First-principles data

Within DFT-LDA, P at the Se position in mercury selenide (HgSe) (R3m) (-1.2% (111) epitaxial strain, dopant fraction 1/16) is found to have a substitution energy E$_{sub}$ of 0.93 eV.
The (11-20) surface of sodium bismuth sulfide (NaBiS$_2$) (R-3m) (slab thickness = 8.0 Å) was studied in DFT (PBEsol), where its electron affinity χ equals 2.99 eV.
Within PBE+D3(BJ), a neutral vacancy on the Ga sublattice (next to 2 As and 2 P) in ordered Ga$_{0.4}$Al$_{0.6}$P$_{0.6}$As$_{0.4}$ (Cm) (calculated in a cell of 30 atoms) (remark: doubtful: the moment doesn't fit the electron count, so bands are partly filled on this k-mesh) is found to have a net μ$_{spin}$ per cell of 1.37 μB and a largest on-site spin moment of 0.162 μB.
Within DFT (PBE), a neutral vacancy on the Te sublattice (site 2 of 3) in a sheet of ordered Sb$_2$S$_{1.5}$Te$_{1.5}$ (calculated in a cell of 20 atoms) (remark: doubtful) is found to have an ionisation energy of 4.62 eV.
Within DFT (PBEsol), sodium silver aluminum oxide (Na$_2$AgAl$_3$O$_6$) (C2/m) is found to have an a of 11.11 Å, a cell parameter along the b axis of 8.639 Å and a cell parameter along the c axis of 4.997 Å.
Zn3Al2SnO8 (Cm) was studied in PBE0, where its calculated largest gap near E$_F$ equals 4.290 eV and its calculated energy gap between occupied and unoccupied states equals 4.290 eV.
A sheet of GeS$_2$Se$_2$Ti was studied in RPBE, where its electronic density of states near the Fermi level (within about 0.4 eV) equals 0.206 states/eV per atom.
wurtzite Si$_{0.5}$Ge$_{0.5}$ was studied in WC, where its calculated lowest direct bandgap equals 0.333 eV.
A sheet of alpha-SeSn (N = 2 layers) was studied in rVV10, where its mean nearest-neighbour distance equals 2.779 Å, its vertical distance between the top and bottom atoms equals 8.854 Å and its average layer-to-layer distance equals 5.928 Å.
Within DFT (PBE), a neutral vacancy on the Te sublattice in a sheet of GaGeTe (vs. pure elements, 24 atoms/cell) (remark: doubtful: it includes the strain energy of another functional's geometry) is found to have a formation enthalpy of 2.29 eV.
manganese zinc sulfide (MnZnS$_2$) (P3m1) was studied in r2SCAN meta-GGA (remark: not the ground state), where its magnetic moment equals 1.25 μ_B/atom.
Within DFT (PBE), a (11-20)-oriented ordered Sn$_{0.5}$Ge$_{0.5}$S$_{0.5}$Te$_{0.5}$ surface (R3m) (slab thickness = 4.1 Å) is found to have a calculated VBM–CBM gap of 1.03 eV.
A (10-10) film of CdSe (about 15 Å thick, with S for the outermost Se) was studied in HSE06 hybrid DFT, where its electron affinity χ equals 4.29 eV.
Within DFT (PBEsol), a neutral vacancy on the O sublattice in Mn$_2$OS (R-3m) (vs. pure elements, 28 atoms/cell) (remark: not the ground state) is found to have a formation enthalpy of 3.42 eV.
Within DFT (PBEsol), As at the Si position in MnP-type NiSi (Pnma) (6.25% As doping) is found to have an a of 5.115 Å, a cell parameter along the b axis of 3.371 Å, a cell parameter along the c axis of 5.530 Å, an average distance from the impurity site to the 8 nearest atoms of 2.456 Å and a change in average atomic volume of 0.967 %.
Within r2SCAN meta-GGA, Zr substituting for Y in Y2Si2O7 (P21/m) (1 in 8) is found to have a net μ$_{spin}$ per cell of 1 μB.
InGaAs2 (P3m1) was studied in DFT (PBEsol), where its calculated energy gap between occupied and unoccupied states equals 0.000 eV.
A neutral vacancy on the Lu sublattice (site 1 of 2) in ordered LuTa$_{0.5}$Nb$_{0.5}$O$_4$ (P2) (calculated in a cell of 24 atoms) was studied in DFT (PBEsol), where its net μ$_{spin}$ per cell equals 2.999 μB and its largest on-site spin moment equals 0.463 μB.
Within DFT (PBE), a (001)-oriented ε-FeSi surface (slab thickness = 6.6 Å) (remark: doubtful) is found to have an E$_{vac}$ − E$_F$ of 4.60 eV.
Within MACE-MPA-0 (machine-learned potential), BaO10 (P4/mcc) (remark: doubtful: it includes the strain energy of another functional's geometry) is found to have an E$_{form}$ of -0.60 eV/atom.
Within DFT (PBEsol), a (010)-oriented N$_2$OSiTi surface (Cc) (slab thickness = 8.7 Å) is found to have a mean nearest-neighbour distance of 1.693 Å, a slab thickness d between the centres of the outermost atoms of 8.335 Å and a shortest nearest-neighbor distance of 1.613 Å.
BGe$_2$PRu$_8$ (I4mm) was studied in r2SCAN meta-GGA, where its mean atomic volume equals 13.7 A^3/atom.
Within PET-OMat-S (machine-learned potential), hafnium tungsten nitride (HfWN$_2$) (P-6m2) is found to have a B$_0$ of 307 GPa.
Within DFT (PBEsol), potassium lithium lead oxide (KLi$_3$PbO$_4$) (P-1) is found to have an E$_{form}$ of -1.58 eV/atom.